{"compound": "the gas-phase protolysis Ti(N(CH3)2)2Cl2 + HCl → Ti(N(CH3)2)Cl3 + HN(CH3)2", "method": "CCSD(T)//ωB97X-D3(BJ)", "remark": "the same calculation in ωB97M-V missed its lab check on transition metals' reaction enthalpies", "ΔH_rxn at 298 K [kJ mol⁻¹]": -40.3}
{"compound": "homogeneous gas reaction SiH2Cl2 + Br → SiHCl2 + HBr (abstraction by Br)", "method": "CCSD(T)//ωB97X-D3(BJ)", "ΔH_rxn at 298 K [kJ mol⁻¹]": 20.9}
{"compound": "HfI3 + GeH3I abstraction channel of the gas-phase HfI4 + GeH3 reaction", "method": "PBE0-D3(BJ)//ωB97X-D3(BJ)", "remark": "the same calculation in ωB97M-V missed its lab check on transition metals' reaction enthalpies; strong spin-orbit coupling is left out", "ΔH_rxn at 298 K [kJ mol⁻¹]": 66.1}
{"compound": "insertion channel of the gas-phase SiHCl + SiHCl3 reaction leading to SiH2ClSiCl3", "method": "PW6B95-D3(BJ)//ωB97X-D3(BJ)", "ΔH_rxn at 298 K [kJ mol⁻¹]": -186.1}
{"compound": "gas-phase proton-transfer reaction TaH(CH3)2Cl2 + H2 → TaH2(CH3)Cl2 + CH4", "method": "PW6B95-D3(BJ)//ωB97X-D3(BJ)", "remark": "the same calculation in ωB97M-V missed its lab check on transition metals' reaction enthalpies", "ΔH_rxn at 298 K [kJ mol⁻¹]": -10.0}
{"compound": "gas-phase protolysis Ru(Me-amd)2(CO)2 + N2H4 → Ru(Me-amd)(NH2NH)(CO)2 + HMe-amd", "system": "HMe-amd: N,N'-dimethylacetamidine, Me-amd: N,N'-dimethylacetamidinate", "method": "PBE0-D3(BJ)//ωB97X-D3(BJ)", "remark": "the same calculation in ωB97M-V missed its lab check on transition metals' reaction enthalpies", "ΔH_rxn at 298 K [kJ mol⁻¹]": 52.6}
{"compound": "gas-phase oxygen atom transfer (OAT) reaction of IrH(CO)3 with N2O forming IrH(O)(CO)3 and N2", "method": "CCSD(T)//ωB97X-D3(BJ)", "remark": "the same calculation in ωB97M-V missed its lab check on transition metals' reaction enthalpies; a species has a lower, rearranged form", "ΔH_rxn at 298 K [kJ mol⁻¹]": -102.6}
{"compound": "gas-phase protolytic ligand exchange between MoF5 and CH3CH(CH3)OH forming Mo(CH3CH(CH3)O)F4 and HF", "method": "PBE0-D3(BJ)//ωB97X-D3(BJ)", "remark": "the same calculation in ωB97M-V missed its lab check on transition metals' reaction enthalpies", "ΔH_rxn at 298 K [kJ mol⁻¹]": -38.1}